DFT results

| Crystal | Space group | Method | Remark | Energy per atom referenced to the P3m1 structure [meV atom⁻¹] |
|---|---|---|---|---|
| rock-salt SiC | Fm-3m | RPBE | doubtful: it includes the strain energy of another functional's geometry | 751.6 |